formula; case; theory; remark; stable defect charge at EF − EV = 0, with EV that of Al0.25Ga0.75N [e]; most stable defect charge when the Fermi energy is at the bottom of the Al0.25Ga0.75N conduction band [e]
interstitial O near the interface of Al2O3 on Al0.25Ga0.75N(0001); 3.8 Å into the amorphous Al2O3 from interface 1, the Ga face, (0001), of Al0.25Ga0.75N against Al2O3, bonded to 2 Al + 1 O at charge 0, bonded to 3 Al at charge -2; HSE06; "one site in one model; shallow levels aren't counted"; 0.00; -2
an Al dangling bond (backed by three N) with Si in place of the Al near the interface of Si3N4 on the polar faces of Al0.25Ga0.75N; 0.7 Å into the Al0.25Ga0.75N from interface 1, the metal face, (0001), of Al0.25Ga0.75N against Si3N4; r²SCAN; "one site in one model; shallow levels aren't counted; the defect moves or rebonds away from this site"; 2; 0.00